DFT results

Formula & Symmetry & System & Method & Remark & Result \\
\hline
MgCdZn$_{2}$O$_{4}$ & P3m1 & +2% strain along the [11$\bar{2}$0] axis, no transverse cell relaxation & HSE06@PBE & - & calculated band gap 1.90 eV \\
TiSi$_{2}$O$_{6}$ & C222 & P2 ordered phase, 33% dissimilar pairs & SevenNet-l3i5 (machine-learned potential) & - & volume 15.8 Å³/atom \\
Mn$_{2}$NiZnAl$_{4}$ & Pmmm & biaxially strained by -4.5% in the (001) plane & SevenNet-0 (machine-learned potential) & - & volume 13.0 Å³/atom \\
Zn2SSe & P3m1 & -1.2% biaxial strain in the (0001) plane & mBJ & doubtful: the pseudopotential, basis or grid may have caused an error & calculated smallest direct gap 2.973 eV \\
Ge$_{7}$Si$_{3}$ & R3m & - & GFN1-xTB (tight binding) & - & volume 23.6 Å³/atom \\
monoclinic hafnium dioxide & - & -2% [010] uniaxial strain & PBE & - & energy relative to the unstrained cell 3.759 meV/atom; uniaxial stress, positive in tension -4.950 GPa \\
In$_{2}$Al$_{5}$As$_{7}$ & I$\bar{4}$m2 & +3% (110) biaxial strain, out-of-plane dimension fixed & PBEsol & - & electron effective mass 0.05 m_e \\
Al2GaInO6 & #146 & +1.6% equibiaxial strain in (0001) & PBE & - & electron effective mass 0.28 m_e \\